Computed values

one-shot HSE06 on r²SCAN+rVV10 orbitals and geometries gives a free-standing (100) slab of tetragonal (P42/nmc) Hf$_{0.5}$Zr$_{0.5}$O$_2$ with 5 cation layers (orientation given in the axes of a 3.6 × 3.6 × 5.2 Å cell, Hf planes alternating with Zr planes, both faces clean) (remark: not checked against measurements; the k-mesh can miss a band edge) an EA (bulk band edge, mean of both faces) of 0.90 eV. HSE06 on r²SCAN+rVV10 geometries predicts that an M-phase (P21/c) ZrO$_2$ (001) film with 2 layers of metal ions and vacuum on both sides (2 O per face in a 27 Å² surface unit cell, each replaced with 2 F) (remark: not checked against measurements; the k-mesh can miss a band edge) has an EA (bulk band edge, mean of both faces) of 5.34 eV. r²SCAN+rVV10 predicts that an M-phase (P21/c) HfO$_2$ (001) film with 4 layers of metal ions and vacuum on both sides (each surface carrying 2 added H$_2$O per 26 Å²) (remark: not checked against measurements; sensitive to the arrangement of H; the k-mesh can miss a band edge) has an EA (bulk band edge, mean of both faces) of 1.73 eV. HSE06 on r²SCAN+rVV10 geometries gives a free-standing (100)-oriented anatase TiO$_2$ film (I41/amd, 4 cation layers thick) (no adsorbates) (remark: not checked against measurements; the k-mesh can miss a band edge) an EA (bulk band edge, mean of both faces) of 4.31 eV.